Calculated properties

amorphous ternary oxide containing gallium and zinc in a mole ratio of 1 to 5, O atom (bonded to 4 Zn; 3.06 Å from the defect) at an O vacancy holding two H (charge +2; as one H on metal and a hydroxyl; the missing O was bonded to 4 Zn; nearest metals Zn at 1.9 Å, Zn at 1.9 Å, Zn at 2.3 Å, Zn at 2.9 Å and Zn at 3.1 Å) | r2SCAN (remark: such values missed their lab check; a learned potential made the glass) | electric quadrupole coupling constant C_Q of the O-17 nucleus -2.62 MHz | asymmetry parameter η of the electric field gradient tensor 0.55
diamond cubic Si, Bi–Au complex (Bi_Si–Au_Si), charge -1, spin 1/2, about C1 symmetry, nucleus: Si with 4 Si at 2.32 to 2.36 Å, 6.08 Å from the atom with the most spin | HSE06 (remark: the isotropic part lacks core polarization) | Si-29 contact hyperfine constant -20.0 MHz | axial spin-dipolar term b of the ²⁹Si A-tensor (A∥ = a_iso + 2b) -2.83 MHz
the aqueous cleavage of the Si-Si bond of Si(SiH3)2(OH)-SiH3 (a cluster model of silicon) by NH3, 3 further explicit waters, etchant at 1 mol/L, associative path | r2SCAN-D4/SMD//B3LYP-D4 (remark: this method missed its lab check; rough, as its top isn't a saddle) | largest free energy barrier at 25 °C measured from the reactants or any preceding minimum 118.1 kJ mol⁻¹ | log10 of the Eyring rate constant per bond (s⁻¹) at 25 °C and 1 M etchant -7.9
the reaction H2O* → OH* + H* on Ir(111) precovered with 1.9 (Cp) per nm², 1.61 nm² cell | harmonic transition-state theory on rev-vdW-DF2 (remark: this method missed its lab check on clean surfaces' barriers; the layer rearranges into a lower form than its reference; the layer has a lower arrangement that the search missed; counts from the reactant's rearranged layer; the top may be too high, as its layer is in a higher form than the reactant's) | log₁₀ of the forward rate constant kf (s⁻¹) at 200 °C 5.6 | log₁₀ of the forward rate constant kf (s⁻¹) at 300 °C 6.7 | log₁₀ of the forward rate constant kf (s⁻¹) at 400 °C 7.4
gas-phase dissociative electron attachment e⁻ + Sn(dmae)2 → Sn(dmae)⁻ (rearranged) + dmae, dmae: 2-dimethylaminoethoxo | ωB97M-V//ωB97X-D3(BJ) (remark: not checked against measurements) | reaction threshold energy from thermochemistry at 0 K 3.78 eV
gas-phase reaction Pt(CH₃)₂(CO)₂ + CH₃CH₂OH → Pt(CH₃CH₂O)(CH₃)(CO)₂ + CH₄ | ωB97X-D3(BJ) | Pt–C interatomic distance for the bond that reacts in the first reactant 2.09 Å | first-reactant Mayer bond order for the Pt–C bond that undergoes reaction 0.88 | net charge on the Pt atom in reactant 1 by Hirshfeld partitioning 0.27 e | H–O bond length (reacting bond, second reactant) 0.96 Å | Mayer bond order of the reacting H-O bond in the second reactant 0.98
ZrAl3 (I4/mmm), cleavage on the (101) plane, D023 structure, cut between atomic planes 0.49 Å apart, with Al outermost on both sides | r2SCAN+rVV10 on r2SCAN geometries (remark: not checked against measurements) | relaxed cleavage energy (sum over both faces, 1×1 cell) 4.03 J/m² | rigid W_sep (both faces together, unrelaxed) 4.27 J/m² | rigid-block cohesive strength estimated at the separation of maximum traction in r2SCAN 25.7 GPa
rutile GeO2 (P42/mnm), He migration by the interstitial mechanism, path: the lowest for long-range travel along one line, charge 0 | r2SCAN (remark: not checked against measurements) | migration energy Em at ΔV/V0 = -1.5% (hydrostatic) 0.173 eV | migration energy Em at ΔV/V0 = +1.5% (hydrostatic) 0.150 eV | migration energy at -2% biaxial strain in the (001) plane 0.205 eV | migration energy at +2% biaxial strain in the (001) plane 0.124 eV | diffusion barrier for the most favourable orientation under uniaxial [100] loading, strain -1% 0.216 eV | diffusion barrier for the most favourable orientation under uniaxial [100] loading, strain +1% 0.203 eV